We ran LAK on r2SCAN geometries on an O atom (bonded to 2 Ga and 2 Zn; 3.39 Å from the defect) (the lower in coupling of 2 such) at an O vacancy holding one H (charge -1; as H on metal; the missing O was bonded to 2 Ga and 1 Zn; nearest metals Ga at 1.6 Å, Ga at 1.7 Å, Zn at 2.1 Å, Zn at 2.6 Å and Zn at 3.5 Å) in Ga-Zn-O in the amorphous phase (Ga:Zn at. ratio 1:2) (remark: such values missed their lab check; a learned potential made the glass; metals trap two of the electrons, and in HSE06 such forms are almost never as stable as charge +1) and found that its ¹⁷O quadrupolar coupling constant C_Q is -1.90 MHz.